Calculated properties

According to r²SCAN, Ba3ZnHgP4 in Cm has an excess enthalpy over a mechanical mixture of C2/m Ba3Zn2P4 and C2/m Ba3Hg2P4 of 11.84 meV/atom.